Computed values

formula, case, theory, remark, work of adhesion Wad at the Ta/upper W interface [J/m²]
(110)-oriented all-bcc W/Ta/W sandwich with a spacer of 4 Ta monolayers, "listed from the bottom up, strained by up to 2.7%, close-packed rows parallel", RPBE, the same calculation in r2SCAN missed its lab check; an idealized interface, 5.67